DFT results

formula & space group & case & observed & functional & remark & result \\
\hline
UPS & P4/nmm & - & ordered moment 1.6 μB (ZrSiS type, for U) & LDA & - & density of states within about 0.4 eV of the Fermi level 1.700 states/eV per atom; spin polarisation near the Fermi level 51.78 %; largest spin moment on one atom 1.532 μB \\
PdCu2Al & F-43m & - & - & r²SCAN & - & lattice constant a 5.920 Å; density 8.338 g/cm³; mean distance to the nearest neighbour 2.564 Å; shortest distance between two atoms 2.564 Å \\
GaCuAg & P$\bar{6}$m2 & neutral boron interstitial defect, 36-atom cell, μ$_{i}$ = μ$_{i}$(pure element) & - & GGA-PBEsol & - & formation energy 2.28 eV \\
GaPtMg$_{2}$Sr & I4mm & - & - & r²SCAN & - & lattice constant a 4.412 Å; lattice constant c 11.79 Å; density 5.801 g/cm³; mean distance to the nearest neighbour 2.749 Å; shortest distance between two atoms 2.493 Å \\
MoWZrS$_{6}$ & - & neutral molybdenum antisite on the sulfur site (next to 2 Mo and 1 W) in a sheet, 27-atom cell, μ$_{i}$ = μ$_{i}$(pure element) & - & GGA-PBEsol & - & formation energy 3.56 eV \\
CsNaZnS2 & - & (001) film, about 8 Å thick (on the ordered crystal's own axes), with O for the outermost S & - & HSEsol & - & ionization energy 4.40 eV \\
Au$_{2}$Ti & I4/mmm & scandium atom occupying a titanium lattice site, 1 of 9 replaced & - & GGA-PBEsol & - & substitution energy -1.11 eV \\
TiMo$_{2}$Ta$_{3}$Nb$_{6}$ & Immm & - & - & r²SCAN & - & density 10.62 g/cm³; mean distance to the nearest neighbour 2.807 Å; lattice constant a 4.607 Å; lattice constant b 6.546 Å; lattice constant c 13.90 Å; mean distance from Mo to its 8 nearest neighbours 2.812 Å \\
Mo$_{2}$NbSi$_{6}$ & C222 & hafnium atom occupying a molybdenum lattice site, 1 of 8 replaced & - & optB88-vdW & doubtful: it includes the strain energy of another functional's geometry & substitution energy -0.41 eV \\
wurtzite InN & P63mc & Na substituting for In, 1 in 24 & - & vdW-DF-cx & doubtful: it includes the strain energy of another functional's geometry & substitution energy 3.34 eV \\
Nb3Rh & Pm-3n & Pb substituting for Rh, 1 in 8 & - & HSE & - & substitution energy 2.42 eV \\
Zn$_{10}$Cu$_{2}$Mg & P$\bar{1}$ & neutral zinc-site vacancy (14-fold site), 26-atom cell, μ$_{i}$ = μ$_{i}$(pure element) & - & HSE & doubtful: it includes the strain energy of another functional's geometry & formation energy 0.36 eV \\